With r²SCAN+rVV10, we obtain for (0001)-oriented wurtzite Al0.67Sc0.33N between shorted (111)-oriented aluminum electrodes (8 cation planes thick, ordered alloy with zigzag chains of the rarer cation, fcc Al strained to fit the film, abrupt single-domain model, with 2/3 N added for each outermost cation at its top interface, polarized toward the top interface, at the interface that the polarization points away from) (remark: not checked against measurements; an electrode reconstructed) a surface density of contacts between the film's N and the electrode's Al of 10.9 per nm², a minimum distance between N in the film and Al in the electrode of 1.93 Å, an avg. contact length, film N to electrode Al of 1.95 Å, a surface density of contacts between the film's Sc and the electrode's Al of 14.5 per nm², a minimum distance between Sc in the film and Al in the electrode of 2.92 Å and an avg. contact length, film Sc to electrode Al of 3.24 Å. Calculations on (0001)-oriented wurtzite AlN between shorted (111)-oriented aluminum electrodes (6 cation planes thick, fcc Al strained to fit the film, abrupt single-domain model, at the interface that the polarization points away from) with r²SCAN+rVV10 (remark: not checked against measurements; an electrode reconstructed) yield a surface density of contacts between the film's N and the electrode's Al of 12.0 per nm², a minimum distance between N in the film and Al in the electrode of 1.91 Å, an avg. contact length, film N to electrode Al of 1.92 Å, an interfacial density of contacts between film Al and electrode Al atoms of 1.7 per nm², a minimum Al–Al contact distance across the film/electrode interface of 2.90 Å and a ⟨d⟩ of Al(film)–Al(electrode) contacts of 2.90 Å.